Calculated properties

Compound	Case	Theory	Remark	Result
Ga vacancy point defect near the junction of GaN(0001) and Al0.5Ga0.5N lattice-coherent with it in the plane	6.0 Å into the Al0.5Ga0.5N from interface 2, the N face, (000-1), of GaN against Al0.5Ga0.5N, at a site bonded to 4 N, Fermi level at the VBM of GaN, against α-Ga	DFT-r2SCAN	one site in one model; a nearby site is lower; a lower state of another sort isn't counted; not checked against measurements	defect formation energy E_f for q = -3 10.73 eV
Ru(acac) adsorbed on Ru(10-15)	acac: acetylacetonate	optB88-vdW//rev-vdW-DF2	the same calculation in rev-vdW-DF2 missed its lab check	ΔE_form (ref. Ru(s), CH4(g), H2O(g), H2(g)) 3.26 eV
F_O defect in a-In-Ga-Zn-O with a cation ratio of In:Ga:Zn = 1:3:2	at an O site originally bonded to Ga at 1.82 Å, Ga at 1.83 Å, Zn at 1.99 Å, Fermi level at the conduction band minimum, against ½F2 and ½O2	HSE06 (relaxed in HSE06)	a learned potential made the glass; not checked against measurements; one site in one model	E^f (q = +1) 0.13 eV
atomic Al on Ir(111)	-	RPBE//rev-vdW-DF2	the same calculation in rev-vdW-DF2 missed its lab check	formation energy referenced to solid Al -0.91 eV
CH3CH2CHC adsorbate on a Si/Ti-terminated (131) slab of C54-type TiSi2 (bulk axes a < b < c)	-	RPBE//rev-vdW-DF2	the same calculation in rev-vdW-DF2 missed its lab check	formation energy with CH4(g) and H2(g) as reference states 4.04 eV
O-site F in amorphous In-Ga mixed oxide ([In]:[Ga] = 1:1)	at an O site originally bonded to Ga at 1.90 Å, Ga at 1.92 Å, In at 2.24 Å, Fermi level at the conduction band minimum, against ½F2 and ½O2	DFT-r2SCAN	a learned potential made the glass; not checked against measurements; one site in one model; may include the glass's own relaxation	E^f (q = +1) -0.98 eV
O interstitial defect in amorphous InGaZnO4	at a site where it rests at charge 0 as a peroxide ion, with O bonded to Ga at 1.91 Å, Ga at 2.08 Å, and O bonded to Zn at 2.00 Å, In at 2.17 Å, Fermi level at the conduction band minimum, against ½O2	DD-PBE0	a learned potential made the glass; not checked against measurements, and a related check on crystals missed; one site in one model	E^f (q = 0) 1.09 eV
an O vacancy near the interface of Si4O5N2 on Si(001)	0.3 Å into the amorphous Si4O5N2 from interface 1, at a site bonded to 2 Si, Fermi level at the VBM of Si, against O2 molecules	DFT-r2SCAN	one site in one model; not checked against measurements	defect formation energy E_f for q = 0 4.76 eV
SiHI adsorbed on Si-terminated PtSi(011) (axes b < a < c)	-	optB88-vdW//rev-vdW-DF2	the same calculation in rev-vdW-DF2 missed its lab check	E_form (ref. SiH4(g), HI(g), H2(g)) -1.46 eV
interstitial H near the interface of pseudomorphic Al0.25Ga0.75N on GaN(0001)	2.5 Å into the Al0.25Ga0.75N from interface 1, the Ga face, (0001), of GaN against Al0.25Ga0.75N, bonded to 1 Ga + 1 N at charge +1, bonded to 1 Al + 2 Ga at charge -1, Fermi level at the VBM of GaN, against H2 molecules	DFT-r2SCAN	one site in one model; not checked against measurements	defect formation energy E_f for q = 0 2.92 eV; defect formation energy E_f for q = -1 4.36 eV
AlH(Me-amd) adsorbed on Al-terminated RuAl(100)	Me-amd: N,N'-dimethylacetamidinate	RPBE//rev-vdW-DF2	the same calculation in rev-vdW-DF2 missed its lab check; some starts fell apart, so it may be short-lived	ΔE_form (ref. Al(s), CH4(g), NH3(g), H2(g)) 4.48 eV
atomic H adsorbed on Mo(110) precovered with 1.7 PhEt per nm²	1.75 nm² cell, PhEt: ethylbenzene	RPBE//rev-vdW-DF2	the same calculation in rev-vdW-DF2 missed its lab check on clean surfaces; the search may have missed a lower arrangement of the layer	formation energy relative to H2(g) -0.55 eV
BH2_ads on rhodium (211)	-	r²SCAN+rVV10//rev-vdW-DF2	the same calculation in rev-vdW-DF2 missed its lab check; the slab's lower magnetic state isn't used	formation energy with BH3(g) and H2(g) as reference states -2.85 eV
cyclo[CCCHCHCH] on Ru/Si-terminated CsCl-type RuSi(110)	-	rev-vdW-DF2	this method missed its lab check	formation energy with CH4(g) and H2(g) as reference states 6.57 eV
CHCH2OH adsorbed on Co(0001)	-	RPBE//rev-vdW-DF2	the same calculation in rev-vdW-DF2 missed its lab check	E_form (ref. CH4(g), H2O(g), H2(g)) 3.30 eV
interstitial H near the interface of amorphous HfO2 on amorphous InGaZn4O7	2.7 Å into the amorphous HfO2 from interface 1, bonded to 1 O at charge +1, bonded to 1 Ga + 1 Zn at charge -1, Fermi level at the VBM of amorphous InGaZn4O7, against H2 molecules	DFT-r2SCAN	one site in one model; its depth differs with its charge; not checked against measurements	defect formation energy E_f for q = -1 2.68 eV